Computed values

| Crystal | Space group | Case | Theory | Remark | Result |
|---|---|---|---|---|---|
| hexagonal Y2ZrIr3(10-10) surface | No. 194 | slab thickness = 4.9 Å | r²SCAN+SOC | - | work function Φ 3.27 eV |
| hexagonal TiCu3(0001) surface | No. 194 | slab thickness = 8.3 Å | optB86b-vdW | - | N(E) within ~0.2 eV of EF 1.201 states/eV per atom |
| trigonal Nb2W4Mo3(0001) surface | No. 164 | slab thickness = 8.2 Å | SG4 | - | N(E) within ~0.2 eV of EF 0.872 states/eV per atom |
| rhombohedral ordered In0.5Ga0.5As(11-20) surface | No. 166 | slab thickness = 9.6 Å | r²SCAN+SOC | doubtful: it includes the strain energy of another functional's geometry | surface energy 0.30 J m-2 |
| Ti5In4 | - | (110) film, about 7 Å thick | SCAN+rVV10 | - | calculated energy gap 0.00 eV |
| RhAgTe4 | P2/m | (100) surface, 5.1 Å film | HSE06 | doubtful | work function Φ 4.95 eV |
| trigonal La3N2S(11-20) surface | No. 164 | slab thickness = 7.6 Å | vdW-DF3-opt1 | - | work function Φ 2.79 eV |
| monoclinic Ge2SnTe4 | No. 12 | - | SevenNet-0 (machine-learned potential) | - | bulk modulus 29 GPa |
| Pb3Zn2S5 | C2/m | (010) surface, 8.2 Å film | HSEsol+SOC | - | calculated min. direct gap 1.823 eV |
| BaCa2ScTi2O9 | P-3m1 | - | rMS-RPBEl | - | heat of formation -2.86 eV atom⁻¹ |
| CoFeNiO4 | Imma | neutral O vacancy (next to 1 Co, 1 Fe and 2 Ni), 28-atom cell, from the pure elements | r2SCAN | doubtful: the cells may be in different spin or electronic states, so their differences needn't come from the stated change | E_f 5.06 eV |
| HfSnPtSe6 | - | neutral Se-on-Pt antisite in a sheet, 36-atom cell | r²SCAN+D3(BJ)-ATM | - | electron affinity (EA) 5.01 eV |
| hexagonal ordered Cu3In0.5Ga0.5 | No. 187 | In_Cu^× (site 1 of 2), pure-element reservoirs, 24-atom supercell | LDA | doubtful: it includes the strain energy of another functional's geometry | E_f 0.57 eV |
| Ta3Nb3Co4Cu2 | I4/mmm | - | BEEF-vdW | doubtful: it includes the strain energy of another functional's geometry | heat of formation 0.01 eV atom⁻¹ |
| tetragonal LaAuZn2Ge | No. 107 | Ag_Au, substitution level 1/5 | r2SCAN | - | unit-cell edge length a 4.258 angstrom; cell length c 11.13 angstrom; average nearest-neighbor distance at the 5-coordinate dopant site 2.589 angstrom; relative change in volume per atom 0.064 % |
| orthorhombic CaY2Te3 | No. 71 | - | r2SCAN | - | calculated energy gap 0.00 eV |
| monoclinic Cd5ZnO6(010) surface | No. 12 | slab thickness = 4.9 Å | SevenNet-0 (machine-learned potential) | - | surface energy 1.09 J m-2 |
| tetragonal La2NiAl4Ge2(101) surface | No. 139 | slab thickness = 16.6 Å | r2SCAN | - | N(E) within ~0.2 eV of EF 0.416 states/eV per atom |
| cubic TiFeNiAl | No. 216 | V_Al^×, 32-atom simulation cell | MS-PBEl | - | N(E) within ~0.4 eV of EF 0.453 states/eV per atom; DOS spin polarization near EF 55.08 %; net μ_spin per cell 4.998 μ_B; maximum spin magnetic moment on a single atom 0.773 μ_B |
| cubic K3GaH6 | No. 225 | - | r2SCAN | - | volume 15.3 Å³ per atom |
| orthorhombic V2TiMoO8 | No. 71 | P_O (next to 1 Mo, 1 Ti and 1 V), substitution level 1/24 | r²SCAN+D3(BJ)-ATM | doubtful: it includes the strain energy of another functional's geometry | substitutional energy 6.41 eV |
| orthorhombic BaZn2AlGa4 | No. 71 | - | HSE06 | doubtful: it includes the strain energy of another functional's geometry | mixing enthalpy with respect to Immm BaZn2Al5 and Immm BaZn2Ga5 -7.898 meV atom⁻¹ |
| Hg3STe2 | Imm2 | (100) surface, 11.2 Å film | HSE06 | doubtful: it includes the strain energy of another functional's geometry | surface energy 0.12 J m-2 |
| CrSn4Se8 | R-3m | - | HSE12s | - | maximum spin magnetic moment on a single atom 3.267 μ_B |